| compound | space group | case | method | remark | result |
|---|---|---|---|---|---|
| gas-phase reaction Ru(EtCp)(dmpd) + Si(OH)4 → Ru(OSi(OH)3)(dmpd) + EtCpH | - | second reactant: a molecular model of a silanol, in a model with no Si-H; surface modeled: silica; EtCpH: 1-ethylcyclopentadiene, dmpd: 2,4-dimethylpentadienyl | ωB97X-D3(BJ) | the new group bends back onto the metal, which a surface may not allow | S(products) − S(reactants) at 298 K and 1 bar 22.4 J/(mol K); ΔZPE of reaction -1.3 kJ mol⁻¹ |
| bare Pnma-NiSi(010) (shortest cell edge along b) | - | surface Si atom (bonded to H, 4 Ni and Si; 0.1 Å below the adsorbate-free surface's top heavy atom) beside intact adsorbed SiH3Cl, 0.89 nm⁻² coverage | RPBE ΔSCF on r2SCAN+rVV10 geometries | its lab check passed, but had no case like this; the thin slab distorts; the surface is metastable, as it has a lower form; partly dissociated, with a bond stretched by over 18%; at best metastable, as a reacted form is lower | Si 2p3/2 core-electron binding energy (CEBE) from E<sub>F</sub> on a scale anchored to one measured line 99.68 eV; silicon 2p3/2 core-electron binding energy shift (ΔCEBE) from the same level in the substrate 0.00 eV |
| gas-phase dissociative ionization e⁻ + SeH(SiMe3) → SeH + SiMe3⁺ + 2 e⁻ | - | - | r2SCAN-D4//ωB97X-D3(BJ) | not checked against measurements | thermochemical threshold at 0 K 9.71 eV |
| a-SiO<sub>2</sub> surface, OH coverage 4.1 nm⁻² | - | etch step (*O)3SiF + HF(g) → (*O)2SiF2 + *OH (HF breaking the Si-O back bond, with a neighbouring group of the surface as the proton's relay), one Si at the site coordinated before the step to F at 1.58 Å and O at 1.60, 1.61 and 1.63 Å, 1.45 nm² simulation cell | r2SCAN+rVV10 | one patch of a glass that a learned potential made; one site of one small amorphous model; the reference surface relaxed to a lower form; the surface is metastable, as it has a lower form | r(Si-F) at the TS, bond formed 1.73 angstrom; O-H distance at the transition state (a bond that the reaction forms, shorter of two) 0.99 Å; O-H distance at the transition state (a bond that the reaction forms, longer of two) 1.31 Å; interatomic F-H distance in the activated complex (bond cleaved by the reaction) 1.67 angstrom; interatomic O-H distance in the activated complex (bond cleaved by the reaction) 1.16 angstrom; interatomic Si-O distance in the activated complex (bond cleaved by the reaction) 1.82 angstrom |
| TiN | Fm-3m | Ru on Ti's site | optB86b-vdW on r2SCAN geometries | not checked against measurements | solution energy of Ru relative to bulk Ru and bulk Ti 4.98 eV |
| gaseous TiMe | - | name: methyltitanium | binary-encounter-Bethe (BEB) theory on Hartree-Fock orbitals with an ωB97M-V threshold | not checked against measurements; Hartree-Fock's electronic state may differ from DFT's | electron-impact total ionization cross section (TICS) at 8 eV 0.594 Å²; electron-impact total ionization cross section (TICS) at 10 eV 1.24 Å²; electron-impact total ionization cross section (TICS) at 12 eV 2.06 Å²; electron-impact total ionization cross section (TICS) at 15 eV 3.28 Å²; electron-impact total ionization cross section (TICS) at 20 eV 5.05 Å²; electron-impact total ionization cross section (TICS) at 30 eV 6.96 Å² |
| gaseous ZrCl2(OMe)2 | - | name: dichlorodimethoxozirconium | ωB97M-V//ωB97X-D3(BJ) | - | proportion of Zr 4d character in the extra electron's orbital in the optimised anion structure 66 %; proportion of Zr 5s character in the extra electron's orbital in the optimised anion structure 22 %; proportion of O 2p character in the extra electron's orbital in the optimised anion structure 4 %; proportion of the added electron's orbital lying outside the occupied shells of the free atoms at the optimized anion geometry 4 %; r<sub>rms</sub> of the extra electron's orbital in the relaxed anion 1.8 angstrom |
| amorphous In-Zn oxide (In:Zn = 1:3) | - | In atom (neighbours O at 2.08, 2.09, 2.15, 2.16 and 2.33 Å; nearest metal Zn at 3.11 Å; 3.46 Å from the defect) at interstitial H (charge 0; as H on metal; nearest metals Zn at 1.7 Å, Zn at 1.8 Å, Zn at 2.5 Å, Zn at 2.8 Å and Zn at 2.8 Å) | LAK on r2SCAN geometries | a learned potential made the glass; the structure isn't a minimum in HSE06; this form is never the stable one in HSE06 | s-projected atomic spin population (PAW sphere) -0.001 electrons; p spin population ρ<sub>p</sub> inside the atom's PAW sphere -0.001 electrons; net spin of d character in the atom's projector augmented-wave sphere 0.000 electrons |
| bare Cu(111) versus methylated amorphous SiO2 (a model of SiOCH), with 2.8 Si-CH3 and 1.4 OH per nm² | - | initial uptake of TaCl5 with no inhibitor, precursor at 10 Pa | transition-state theory on r2SCAN+rVV10 (no better than guessing on published processes) | this method missed its lab check on sticking probabilities; first steps on ideal surfaces, not a film's selectivity; one patch of a glass that a learned potential made; the slab may have a lower form; this approach missed its lab check on selectivity | log10 of the uptake rate ratio of Cu(111) to SiOCH at 250 °C 1.3 |
| S on Ti sites of the (113) twin boundary in the C54 polymorph of TiSi<sub>2</sub> | - | coverage of 1.4 solute atoms per nm², with c the longest axis and a the shortest | r2SCAN | not checked against measurements | segregation energy at the most favourable site relative to the corresponding bulk TiSi<sub>2</sub> site, negative if bound -2.29 eV |
| Si-terminated tetragonal MoSi<sub>2</sub>(112) with one Mo atom 1.1 Å below the surface replaced by B | - | B shifts off the site during geometry optimization | RPBE on rescaled rev-vdW-DF2 geometries | the same calculation in rev-vdW-DF2 missed its lab check on pure metals; metastable, as a structure with a displaced host atom lies lower | ΔE for host + BH<sub>3</sub>(g) → host with B in place of one Mo + 3/2 H<sub>2</sub>(g) + Mo(s) 3.19 eV |
| hydrogenated amorphous silicon carbon nitride (SiCN:H) with 39 at.% H (model composition Si<sub>36</sub>N<sub>22</sub>C<sub>28</sub>H<sub>54</sub>) | - | one CO molecule, lowest-energy site in one cell, centered 2.22 Å from the nearest atom of the pristine glass, shortest contact O–H 2.52 Å | r2SCAN+rVV10 | not checked against measurements; the glass is a bond-switching model; for the intact gas, which may also react with the glass | solution energy (relative to the free gas, negative if bound) -0.22 eV; vibrational zero-point contribution to the solution energy E<sub>sol</sub> 0.03 eV |